Calculated properties

SrPbCu2O2Se2 in P3m1, on the lattice of SrPbCu2O2S2 by HSE06 -> density of states within about 0.2 eV of the Fermi level 0.473 states/eV per atom
zinc-blende CoN by r²SCAN -> density of states within about 0.2 eV of the Fermi level 0.719 states/eV per atom, mean Fermi velocity 4.973 10⁵ m/s
MnRuRhGe in F-43m, No. 216 by HSE12 -> density of states within about 0.2 eV of the Fermi level 0.268 states/eV per atom, spin polarisation near the Fermi level 50.12 %, shear modulus (Hill average) 111.8 GPa, Young's modulus (Hill average) 286.3 GPa, elastic constant C11 356.9 GPa, elastic constant C12 148.2 GPa
orthorhombic WP2, ε_biax = -1% in the (100) plane by r²SCAN -> density of states within about 0.2 eV of the Fermi level 0.171 states/eV per atom, energy relative to the unstrained cell 4.091 meV/atom, mean in-plane stress, positive in tension -4.484 GPa
LaAg3Zn in Cm by PBEsol -> density of states within about 0.2 eV of the Fermi level 0.497 states/eV per atom, shear modulus (Hill average) 14.49 GPa, Young's modulus (Hill average) 40.97 GPa, Drude plasma energy (mean over directions) 4.270 eV, resistivity times mean free path, ρλ (mean over directions) 15.33 10⁻¹⁶ Ω m², Poisson's ratio (Hill average) 0.413
TiRuNiAl in F-43m, No. 216 by r²SCAN+SOC (remark: doubtful: the average over energy may be far from the value at the Fermi level itself, and can even change the other way) -> density of states within about 0.2 eV of the Fermi level 0.711 states/eV per atom
Y3Ir2Zn in P4/mmm by LDA (remark: doubtful) -> density of states within about 0.2 eV of the Fermi level 0.553 states/eV per atom
Si7C in P-4m2, at 10 GPa by PBEsol+D3(BJ) -> density of states within about 0.2 eV of the Fermi level 0.067 states/eV per atom